Crystal & Space group & System & Method & Minimum optical phonon frequency ω_min at the Γ point (imaginary modes negative) [1/cm] \\
\hline
MoWO5 & Amm2, #38 & - & HSE06 hybrid DFT & 87.97 \\
LaCuGa2Al & I-4m2 & - & HSE06 hybrid DFT & 70.54 \\
Ti2Al3 & C2/m, #12 & - & HSE06 hybrid DFT & 205.4 \\
HfZrNiSi3 & Amm2, #38 & lattice fixed to that of HfTiNiSi3 & HSE06 hybrid DFT & 120.4 \\